DFT results

Q: What does r²SCAN give for the H interstitial next to a vacancy on the O sublattice in α-alumina (charge -1, C1 symmetry, local vibrational mode: the 2nd highest of 3, a bend or wag of H across its bonds to Al and Al)?
A: The harmonic frequency ω is 1262 cm^-1 and the harmonic LVM frequency ω after D-for-H substitution at the defect is 939 cm^-1.

Task: estimate the GGA-PBEsol result for the band of the rock of NH2 bonded to Si (2 modes per cell) at the reacting site after the step N-H* + Hf(NEtMe)4 → N-Hf(NEtMe)3* + HNEtMe on α-cristobalite SiO₂(101) with a surface NH₂ density of 4.9 nm⁻² (1.6 nm² supercell) (remark: such values missed their lab check in r2SCAN+rVV10; one of several forms of this termination; the product may have lower forms).
Answer: intensity-weighted band centre (harmonic) 881 cm^-1

Task: estimate the RPBE at r2SCAN's lattice result for the N interstitial in 4H-silicon carbide (4H polytype, charge +1, C1 but nearly Cs symmetry, local vibrational mode: the 3rd highest of 3, in a phonon gap) (remark: its lab check passed, but had no case like this).
Answer: harmonic frequency ω 631 cm^-1

Q: What does HSE06 at r2SCAN's lattice give for Pt on Si's site next to interstitial H in diamond cubic Si in Fd-3m (charge 0, Cs symmetry, local vibrational mode: the 2nd highest of 3, a bend or wag of H across its bond to Pt)?
A: The harmonic vibrational frequency (64-site supercell, single k-point) is 566 cm^-1.

Q: What does rev-vdW-DF2 give for the band of the C-H stretch of CH2 bonded to C and N (the higher in wavenumber of 2 such; 2 modes per cell) at the reacting site after the step N-H* + Hf(NEtMe)4 → N-Hf(NEtMe)3* + HNEtMe on β-Si₃N₄(0001) with 6.0 NH₂/nm² and 6.0 NH/nm² (1.5 nm² supercell) (remark: such values missed their lab check in r2SCAN+rVV10; the product may have lower forms)?
A: The intensity-weighted band centre (harmonic) is 2964 cm^-1.

Task: estimate the HSE06 at r2SCAN's lattice result for the H interstitial next to a substitutional Si impurity at the Hf site in monoclinic hafnium oxide in P2₁/c (charge -1, C1 symmetry, local vibrational mode: the 2nd highest of 6, a bend or wag of H across its bond to Si).
Answer: harmonic frequency ω 979 cm^-1

Task: estimate the HSE result for the H interstitial next to a substitutional P impurity at the S site in 2H-molybdenum disulfide in P6₃/mmc (2H polytype, at the measured lattice, charge 0, C3v symmetry, local vibrational mode: the 2nd highest of 2, a bend or wag of H across its bond to P, 2-fold degenerate).
Answer: harmonic frequency ω 620 cm^-1

Q: What does GGA-PBEsol give for a substitutional Si atom in alpha-germanium (at the measured lattice, charge 0, Td symmetry, local vibrational mode: the only one, 3-fold degenerate)?
A: The harmonic vibrational frequency (64-site supercell, single k-point) is 378 cm^-1.